Within DFT (r2SCAN), CoFeInNb (F-43m) is found to have a real part ε<sub>1</sub> of the complex permittivity for 633 nm light of 6.8 and an ε<sub>2</sub> at 633 nm of 22. Within DFT (r2SCAN), Al<sub>3</sub>Zn<sub>5</sub> (R-3m) is found to have a real part ε<sub>1</sub> of the complex permittivity for 633 nm light of -24 and an ε<sub>2</sub> at 633 nm of 18. AlLa<sub>2</sub>Pd<sub>4</sub>Zn<sub>3</sub> (P-4m2) was studied in DFT (r2SCAN), where its real part ε<sub>1</sub> of the complex permittivity for 633 nm light equals -6.4 and its ε<sub>2</sub> at 633 nm equals 13. Within DFT (r2SCAN), Al<sub>3</sub>Sr (Pmmn) is found to have a real part ε<sub>1</sub> of the complex permittivity for 633 nm light of -2.3 and an ε<sub>2</sub> at 633 nm of 26.